| compound | space group | system | theory | remark | result |
|---|---|---|---|---|---|
| SrLa₂SnO₆ | P2₁/c, no. 14 | pressure: 6 GPa | DFT (PBEsol) | doubtful | harmonic average of the effective mass of holes over crystal directions 1.737 m_0 |
| ordered Ge₀.₂₅Sn₀.₇₅O | P4mm, no. 99 | - | vdW-DF-cx | doubtful | harmonic average of the effective mass of holes over crystal directions 0.957 m_0 |
| PbSrTi₂O₆ | Fm3̄m, no. 225 | - | DFT (PBEsol) | - | harmonic average of the effective mass of holes over crystal directions 0.942 m_0 |
| B1 RbBr | - | biaxially strained by +1% in the (001) plane | DFT (PBEsol) | - | harmonic average of the effective mass of holes over crystal directions 1.368 m_0; energy difference ΔE with respect to the unstrained lattice 0.782 meV/atom; average in-plane stress (σ_xx + σ_yy)/2 (tensile > 0) 0.339 GPa |
| KSbF6 | P42/mcm | at 2.5 GPa | WC | - | harmonic average of the effective mass of holes over crystal directions 5.545 m_0 |
| ThZr₂O₆ | C2/m, no. 12 | - | DFT (r2SCAN) | doubtful | harmonic average of the effective mass of holes over crystal directions 1.285 m_0 |
| BaPbTi₂O₆ | Pmm2, no. 25 | +2% strain applied along the [001] axis | DFT (r2SCAN) | doubtful | harmonic average of the effective mass of holes over crystal directions 0.910 m_0 |
| Ba₂InTaO₆ | P4/mmm, no. 123 | - | revPBE | doubtful | harmonic average of the effective mass of holes over crystal directions 0.652 m_0 |
| MgZnSn2O6 | R3 | - | DFT (PBEsol) | - | harmonic average of the effective mass of holes over crystal directions 2.003 m_0; arithmetic mean of the Voigt and Reuss shear moduli 64.34 GPa; Hill-averaged Young's modulus 169.8 GPa; elastic stiffness c11 290.3 GPa; elastic stiffness c12 136.3 GPa |
| S₂SiO₆ | P2₁/c, no. 14 | using the Se₂SiO₆ cell parameters | DFT (LDA) | - | harmonic average of the effective mass of holes over crystal directions 2.610 m_0 |
| NiCdTi₂O₆ | R3, no. 146 | - | WC | doubtful | harmonic average of the effective mass of holes over crystal directions 4.250 m_0 |
| PbZnSSe | R3m, no. 160 | - | mBJ | - | harmonic average of the effective mass of holes over crystal directions 0.338 m_0 |